Computed values

crystal; symmetry; theory; remark; energy of mixing from TiPd3 and TiNi3 in the I4/mmm structure [meV/atom]
orthorhombic Ti₂Ni₃Pd₃; C222, No. 21; LAK; doubtful: it includes the strain energy of another functional's geometry; 61.33